At the HSE06 on r²SCAN geometries level, an O atom (neighbours Zn at 1.95 Å (which has 4 O), Zn at 1.96 Å (3 O), Zn at 1.97 Å (4 O), Zn at 2.00 Å (4 O); 3.31 Å from the defect) at an O vacancy (charge +1; the missing O was bonded to 4 Zn; nearest metals Zn at 1.7 Å, Zn at 2.1 Å, Zn at 2.1 Å, Zn at 2.6 Å and Zn at 3.2 Å) in amorphous GaZnO_x (Ga/Zn = 1/2) (remark: a learned potential made the glass; this form is never the stable one in HSE06) shows a net s spin on the atom (in its PAW sphere) of 0.005 electrons and a net p spin on the atom (in its PAW sphere) of 0.033 electrons.
According to HSE06 on r²SCAN geometries, a Ga atom (neighbours O at 1.82, 1.86 and 1.93 Å; nearest metal Ga at 3.13 Å; 1.81 Å from the defect) with the most spin in its sphere at an O vacancy (charge +1; the missing O was bonded to 3 Ga; nearest metals Ga at 1.8 Å, Ga at 2.0 Å, Ga at 2.3 Å, Ga at 3.2 Å and Ga at 3.7 Å) in amorphous GaZnO_x (Ga/Zn = 5/1) (remark: a learned potential made the glass; this form is never the stable one in HSE06) has a net s spin on the atom (in its PAW sphere) of 0.124 electrons, a net p spin on the atom (in its PAW sphere) of 0.114 electrons and a net d spin on the atom (in its PAW sphere) of 0.008 electrons.
According to DFT (r2SCAN), an O atom (neighbours Ga at 1.87 Å (which has 4 O), Ga at 1.92 Å (5 O), Ga at 2.00 Å (6 O); 2.67 Å from the defect) at an O vacancy (charge +1; the missing O was bonded to 3 Ga; nearest metals Ga at 1.7 Å, Ga at 1.8 Å, Ga at 2.1 Å, Ga at 3.1 Å and Ga at 3.1 Å) in amorphous Ga2O3 (remark: a learned potential made the glass; this form is never the stable one in HSE06) has a net s spin on the atom (in its PAW sphere) of 0.007 electrons and a net p spin on the atom (in its PAW sphere) of 0.046 electrons.
At the LAK on r²SCAN geometries level, an O atom (neighbours Zn at 1.95 Å (which has 4 O), Zn at 1.97 Å (4 O), In at 2.12 Å (6 O), In at 2.37 Å (6 O); 2.49 Å from the defect) at interstitial H (charge 0; as H on metal; nearest metals Zn at 1.8 Å, In at 2.4 Å, Zn at 2.6 Å, In at 2.7 Å and Zn at 2.8 Å) in reduced-density amorphous InGaZnO4 (ρ = 5.24 g cm⁻³) (remark: a learned potential made the glass; the structure isn't a minimum in HSE06; this form is never the stable one in HSE06) shows a net s spin on the atom (in its PAW sphere) of 0.004 electrons and a net p spin on the atom (in its PAW sphere) of 0.097 electrons.
At the LAK on r²SCAN geometries level, a Zn atom (neighbours O at 1.94, 1.98, 2.09, 2.18 and 2.27 Å; nearest metal Ga at 2.94 Å; 7.83 Å from the defect) at an O vacancy holding one H (charge 0; as H on metal; the missing O was bonded to 1 Ga and 3 Zn; nearest metals Ga at 1.8 Å, Zn at 1.9 Å, Zn at 2.2 Å, Zn at 2.7 Å and Zn at 3.3 Å) in amorphous In-Ga-Zn-O (In:Ga:Zn = 1:3:6) (remark: a learned potential made the glass; this form is never the stable one in HSE06) shows a net s spin on the atom (in its PAW sphere) of 0.002 electrons, a net p spin on the atom (in its PAW sphere) of 0.001 electrons and a net d spin on the atom (in its PAW sphere) of 0.001 electrons.
At the HSE06 on r²SCAN geometries level, an In atom (neighbours O at 2.14, 2.15, 2.16, 2.18, 2.18 and 2.23 Å; nearest metal Ga at 3.04 Å; 4.71 Å from the defect) at an O vacancy (charge +1; the missing O was bonded to 2 In and 1 Ga; nearest metals Ga at 1.7 Å, In at 1.9 Å, In at 2.7 Å, Ga at 3.1 Å and Ga at 3.3 Å) in amorphous InGaO_x (In/Ga = 1/1) (remark: a learned potential made the glass; this form is never the stable one in HSE06) shows a net s spin on the atom (in its PAW sphere) of 0.002 electrons, a net p spin on the atom (in its PAW sphere) of 0.002 electrons and a net d spin on the atom (in its PAW sphere) of 0.001 electrons.
According to LAK on r²SCAN geometries, an O atom (neighbours Zn at 1.91 Å (which has 4 O), Zn at 1.95 Å (3 O), Zn at 1.97 Å (4 O), Zn at 2.11 Å (4 O); 2.5 Å from the defect) at an O vacancy holding two H (charge +1; as two H on metals; the missing O was bonded to 1 In and 3 Zn; nearest metals Zn at 1.7 Å, In at 1.9 Å, Zn at 2.2 Å, Zn at 2.7 Å and In at 3.2 Å) in amorphous InZnO_x (In/Zn = 1/2) (remark: a learned potential made the glass; this form is never the stable one in HSE06) has a net s spin on the atom (in its PAW sphere) of 0.003 electrons and a net p spin on the atom (in its PAW sphere) of 0.080 electrons.
At the LAK on r²SCAN geometries level, a Ga atom (neighbours O at 1.89, 1.89, 1.92, 2.01 and 2.02 Å; H at 2.14 Å; nearest metal Ga at 2.91 Å; 2.14 Å from the defect) at interstitial H (charge 0; as H on metal; nearest metals Zn at 2.0 Å, Ga at 2.1 Å, Ga at 2.6 Å, Ga at 2.9 Å and Ga at 3.2 Å) in amorphous In-Ga-Zn-O (In:Ga:Zn = 1:4:1) (remark: a learned potential made the glass; this form is never the stable one in HSE06) shows a net s spin on the atom (in its PAW sphere) of -0.005 electrons, a net p spin on the atom (in its PAW sphere) of -0.006 electrons and a net d spin on the atom (in its PAW sphere) of 0.006 electrons.
According to DFT (r2SCAN), a Zn atom (neighbours O at 1.93, 1.95, 1.99 and 2.01 Å; nearest metal Zn at 2.86 Å; 4.47 Å from the defect) at an O vacancy holding two H (charge +1; as two H on metals; the missing O was bonded to 2 Ga and 1 Zn; nearest metals Zn at 1.8 Å, Ga at 1.9 Å, Ga at 2.2 Å, Ga at 3.0 Å and Ga at 3.3 Å) in amorphous GaZnO_x (Ga/Zn = 2/1) (remark: a learned potential made the glass; the structure isn't a minimum in HSE06; this form is never the stable one in HSE06) has a net s spin on the atom (in its PAW sphere) of -0.001 electrons, a net p spin on the atom (in its PAW sphere) of 0.002 electrons and a net d spin on the atom (in its PAW sphere) of 0.012 electrons.
According to LAK on r²SCAN geometries, an O atom (neighbours Zn at 1.95 Å (which has 4 O), In at 2.04 Å (4 O), In at 2.11 Å (6 O); 3.3 Å from the defect) at an O vacancy (charge +1; the missing O was bonded to 2 In and 1 Ga; nearest metals Ga at 1.8 Å, In at 2.0 Å, In at 2.9 Å, In at 3.3 Å and Zn at 3.3 Å) in amorphous In-Ga-Zn-O (In:Ga:Zn = 3:1:1) (remark: a learned potential made the glass; this form is never the stable one in HSE06) has a net s spin on the atom (in its PAW sphere) of 0.004 electrons and a net p spin on the atom (in its PAW sphere) of 0.045 electrons.
According to DFT (r2SCAN), an In atom (neighbours O at 2.07, 2.12, 2.14, 2.16 and 2.26 Å; nearest metal Zn at 2.99 Å; 2.5 Å from the defect) at an O vacancy holding two H (charge +1; as two H on metals; the missing O was bonded to 2 In and 2 Zn; nearest metals Zn at 2.0 Å, In at 2.0 Å, Zn at 2.2 Å, In at 2.9 Å and Ga at 3.0 Å) in amorphous In-Ga-Zn oxide (In:Ga:Zn = 1:1:4) (remark: a learned potential made the glass; the structure isn't a minimum in HSE06; this form is never the stable one in HSE06) has a net s spin on the atom (in its PAW sphere) of -0.003 electrons, a net p spin on the atom (in its PAW sphere) of -0.003 electrons and a net d spin on the atom (in its PAW sphere) of 0.001 electrons.
At the HSE06 on r²SCAN geometries level, a Ga atom (neighbours O at 1.83, 1.84, 1.85 and 1.86 Å; nearest metal Ga at 3.01 Å; 6.86 Å from the defect) at an O vacancy holding one H (charge 0; as H on metal; the missing O was bonded to 1 In and 2 Ga; nearest metals Ga at 1.8 Å, In at 2.1 Å, Ga at 2.7 Å, Ga at 3.5 Å and Ga at 3.6 Å) in amorphous In-Ga oxide (In:Ga = 1:5) (remark: a learned potential made the glass; it may ionize in a larger cell; this form is never the stable one in HSE06) shows a net s spin on the atom (in its PAW sphere) of 0.013 electrons, a net p spin on the atom (in its PAW sphere) of 0.006 electrons and a net d spin on the atom (in its PAW sphere) of 0.001 electrons.
At the DFT (r2SCAN) level, an O atom (neighbours Ga at 1.84 Å (which has 4 O), Ga at 1.88 Å (3 O), Zn at 2.00 Å (4 O); 2.92 Å from the defect) at an O vacancy (charge +1; the missing O was bonded to 2 Ga and 2 Zn; nearest metals Zn at 1.6 Å, Ga at 1.8 Å, Ga at 2.3 Å, Zn at 2.4 Å and Ga at 3.4 Å) in amorphous In-Ga-Zn oxide (In:Ga:Zn = 1:3:2) (remark: a learned potential made the glass; this form is never the stable one in HSE06) shows a net s spin on the atom (in its PAW sphere) of 0.006 electrons and a net p spin on the atom (in its PAW sphere) of 0.052 electrons.
At the HSE06 on r²SCAN geometries level, an O atom (neighbours Ga at 1.83 Å (which has 3 O), Ga at 1.91 Å (4 O), Zn at 2.09 Å (5 O); 2.64 Å from the defect) at an O vacancy (charge +1; the missing O was bonded to 1 Ga and 2 Zn; nearest metals Ga at 1.8 Å, Zn at 1.8 Å, Zn at 1.8 Å, Zn at 3.1 Å and Zn at 3.4 Å) in amorphous GaZnO_x (Ga/Zn = 1/5) (remark: a learned potential made the glass; this form is never the stable one in HSE06) shows a net s spin on the atom (in its PAW sphere) of 0.007 electrons and a net p spin on the atom (in its PAW sphere) of 0.061 electrons.
According to LAK on r²SCAN geometries, a Zn atom (neighbours O at 1.92, 1.98, 2.05 and 2.17 Å; nearest metal Ga at 2.82 Å; 2.34 Å from the defect) at an O vacancy holding one H (charge 0; as H on metal; the missing O was bonded to 1 Ga and 2 Zn; nearest metals Ga at 1.6 Å, Zn at 1.7 Å, Zn at 2.3 Å, Ga at 3.2 Å and Ga at 3.4 Å) in amorphous Ga-Zn oxide (Ga:Zn = 1:1) (remark: a learned potential made the glass; this form is never the stable one in HSE06) has a net s spin on the atom (in its PAW sphere) of -0.001 electrons, a net p spin on the atom (in its PAW sphere) of 0.000 electrons and a net d spin on the atom (in its PAW sphere) of 0.004 electrons.
At the DFT (r2SCAN) level, an In atom (neighbours O at 2.13, 2.16, 2.17, 2.17 and 2.26 Å; nearest metal Zn at 2.91 Å; 2.03 Å from the defect) at an O vacancy (charge +1; the missing O was bonded to 1 In and 2 Ga; nearest metals Ga at 1.8 Å, In at 2.0 Å, Ga at 2.2 Å, Zn at 3.4 Å and In at 3.6 Å) in amorphous In-Ga-Zn-O (In:Ga:Zn = 2:1:1) (remark: a learned potential made the glass; this form is never the stable one in HSE06) shows a net s spin on the atom (in its PAW sphere) of 0.026 electrons, a net p spin on the atom (in its PAW sphere) of 0.026 electrons and a net d spin on the atom (in its PAW sphere) of 0.011 electrons.